First-principles data

PBEsol gives Mg6Bi3As in Cm (remark: doubtful: the cell and its end members may not have kept one structure) an energy of mixing from Mg3Bi2 and Mg3As2 in the P-3m1 structure of 23.93 meV/atom.